First-principles data

With r2SCAN with HSE06's shift, we obtain for amorphous Ge44Ga20Se36 (remark: a learned potential made the glass; this method failed a lab check: Tauc gap, between like materials) a computed Tauc gap of 0.780 eV.

Calculations on a-Si0.42Zn0.29Ge0.17Al0.12O1.65 with r2SCAN with HSE06's shift (remark: a learned potential made the glass) yield a computed Tauc gap of 4.39 eV and a real part of the refractive index at 633 nm of 1.631.

Calculations on a-Si0.86P0.08La0.06O2.01 with r2SCAN with HSE06's shift (remark: a learned potential made the glass) yield a real part of the refractive index at 633 nm of 1.516.

Calculations on amorphous Sb56S25Te19 with r2SCAN+rVV10 (remark: a learned potential made the glass) yield a volumetric mass density of 5.403 g/cm3, an elastic modulus (E) of 25.6 GPa, an average coordination number of 2.72, an average bond length of 2.752 Å and a formation energy per atom of -0.0410 eV per atom.

With r2SCAN with HSE06's shift, we obtain for amorphous In80Zr12Hf8 oxide (remark: a learned potential made the glass) a real part of the refractive index at 633 nm of 2.107.

Calculations on a-Hf0.87Al0.13O1.935 with r2SCAN with HSE06's shift (remark: a learned potential made the glass) yield a computed Tauc gap of 5.55 eV and a real part of the refractive index at 633 nm of 2.044.

Calculations on a-Ge0.89Ti0.11O2 with r2SCAN+rVV10 (remark: a learned potential made the glass) yield a volumetric mass density of 3.606 g/cm3, an elastic modulus (E) of 45.7 GPa, a cation coordination number (mean) of 4.11, an average bond length of 1.761 Å and a formation energy per atom of -1.87 eV per atom.

Calculations on amorphous Si56B44 oxynitride with 11% N with r2SCAN+rVV10 (remark: a learned potential made the glass) yield a volumetric mass density of 2.125 g/cm3, an elastic modulus (E) of 58.5 GPa, a cation coordination number (mean) of 3.52, an average bond length of 1.542 Å and a formation energy per atom of -2.55 eV per atom.

Calculations on a-Hf0.78W0.22O2.22 with r2SCAN+rVV10 (remark: a learned potential made the glass) yield a volumetric mass density of 8.284 g/cm3, an elastic modulus (E) of 107 GPa, a cation coordination number (mean) of 6.15, an average bond length of 2.058 Å and a formation energy per atom of -3.30 eV per atom.

Calculations on amorphous Fe74B13Sc13 with r²SCAN (remark: a learned potential made the glass) yield a volumetric mass density of 6.492 g/cm3, an average coordination number of 12.1, an average bond length of 2.590 Å and a formation energy per atom of 0.0269 eV per atom.

Calculations on a-Sb47Te53 with r²SCAN (remark: a learned potential made the glass) yield a DC dielectric constant of 39.7.

With r2SCAN+rVV10, we obtain for a-Si0.93Zr0.07OxNy (N/(N+O) = 0.45) (remark: a learned potential made the glass) a volumetric mass density of 2.954 g/cm3, an elastic modulus (E) of 155 GPa, a cation coordination number (mean) of 4.12, an average bond length of 1.729 Å and a formation energy per atom of -2.05 eV per atom.

With r2SCAN with HSE06's shift, we obtain for a-Zn0.8In0.2O1.1 (remark: a learned potential made the glass) a real part of the refractive index at 633 nm of 2.147.

Calculations on a-Al0.75Sr0.15La0.1OxNy (N/(N+O) = 0.36) with r2SCAN+rVV10 (remark: a learned potential made the glass) yield a volumetric mass density of 3.788 g/cm3, an elastic modulus (E) of 135 GPa, a cation coordination number (mean) of 4.75, an average bond length of 2.099 Å and a formation energy per atom of -2.55 eV per atom.

Calculations on a-Si0.85La0.15O1.925 with r2SCAN with HSE06's shift (remark: a learned potential made the glass) yield a real part of the refractive index at 633 nm of 1.564.

Calculations on a-Y0.76Zr0.17Si0.07O1.62 with r2SCAN with HSE06's shift (remark: a learned potential made the glass) yield a computed Tauc gap of 5.35 eV and a real part of the refractive index at 633 nm of 1.991.

Calculations on a-Hf0.54Sr0.32Nb0.14O1.75 with r²SCAN (remark: a learned potential made the glass) yield a DC dielectric constant of 16.8.

With r2SCAN with HSE06's shift, we obtain for amorphous Ge25Si25Te50 (remark: a learned potential made the glass) a real part of the refractive index at 1550 nm of 3.825.

Calculations on a-Hf0.65Si0.35OxNy (N/(N+O) = 0.43) with r²SCAN (remark: a learned potential made the glass) yield a DC dielectric constant of 17.4.

Calculations on a-Ta0.61Nb0.33W0.06O2.53 with r²SCAN (remark: a learned potential made the glass) yield a DC dielectric constant of 19.0.

With r²SCAN, we obtain for amorphous Al82Zr18 oxide (remark: a learned potential made the glass) a DC dielectric constant of 12.2.

Calculations on a-Sn0.53In0.32Ga0.15O1.765 with r2SCAN+rVV10 (remark: a learned potential made the glass) yield a volumetric mass density of 6.453 g/cm3, an elastic modulus (E) of 120 GPa, a cation coordination number (mean) of 5.60, an average bond length of 2.071 Å and a formation energy per atom of -1.79 eV per atom.

With r2SCAN with HSE06's shift, we obtain for a-Ta0.41Hf0.27Zr0.27Al0.05O2.18 (remark: a learned potential made the glass) a computed Tauc gap of 4.84 eV and a real part of the refractive index at 633 nm of 2.134.

With HSE06, we obtain for amorphous Si94Al6 oxide (remark: a learned potential made the glass) a computed gap with tail states of 6.25 eV.